TaAlSi38C40 in Pmm2, orthorhombic, C vacancy by the study of a defect in DD-RSH-CAM (with r²SCAN+rVV10's lattice and size correction) => defect's donor level by DD-RSH-CAM, below the conduction-band bottom 0.98 eV, defect's acceptor level by DD-RSH-CAM, above the valence-band top 2.24 eV, distance of the C vacancy's deepest level from a band edge, by DD-RSH-CAM 0.98 eV
AgMg2AlS4 in I-4, tetragonal by HSE06 => theoretical least direct gap 3.54 eV
InSe3 in P1 by r²SCAN+rVV10 => energy of formation -0.4 eV per atom
LiMgGeO2(BO3) in Pbam, orthorhombic by r²SCAN+rVV10 => energy above competing phases 3 meV/atom
Cd2Zn2PSe2Br in P1 by r²SCAN+rVV10 => energy of formation -0.6 eV per atom
Th5N4H8 in R-3m, rhombohedral by r²SCAN => volume 13 Å³ per atom
KCdAs in Pnma by r²SCAN+rVV10 => bulk modulus 42 GPa
Co4GaGe3 (11-20) surface in R3, rhombohedral, slab: large by r²SCAN => adsorption energy of COOH by r2SCAN -0.93 eV, adsorption energy of HCOO by r2SCAN -1.35 eV, adsorption energy of COOH less that of HCOO by r2SCAN 0.42 eV
Cr2Ta2O11 in R-3m, rhombohedral by r²SCAN+rVV10 => net moment 0.0 μB per atom
Hf4PdCu in P4/mmm, tetragonal by r²SCAN+rVV10 => energy of formation -0.3 eV per atom
Cd2GaTaN4 in I-42m, tetragonal by r²SCAN => energy of formation -0.4 eV per atom
Lu3ScO6 in R-3, rhombohedral by r²SCAN => density 8.44 g/cm³, energy above competing phases 51 meV/atom, cohesive energy 7.22 eV/atom
Ru3Ge in P4/mmm by r²SCAN => volume 14 Å³ per atom
InGa14SnO24 in P1, triclinic by r²SCANh => net moment 0.0 μB per atom
TiVC2 in I41/amd, (100) surface by r²SCAN => surface energy 1.5 J/m²
Pt3Sn5 in I4/m by r²SCAN => net moment 0.0 μB per atom